DFT results

Within PET-MAD-S 1.6 (machine-learned potential), monoclinic SrGe<sub>2</sub>Br<sub>5</sub>Cl (space group Cm, No. 8) (remark: doubtful: it includes the strain energy of another functional's geometry) is found to have an energy of mixing from SrGe2Br6 and SrGe2Cl6 in the C2/m structure of 5.005 meV/atom. monoclinic SrGe<sub>2</sub>Br<sub>3</sub>Cl<sub>3</sub> (space group Cm, No. 8) was studied in r²SCAN+rVV10 (remark: doubtful: the cell and its end members may not have kept one structure), where its energy of mixing from SrGe2Br6 and SrGe2Cl6 in the C2/m structure equals 0.680 meV/atom.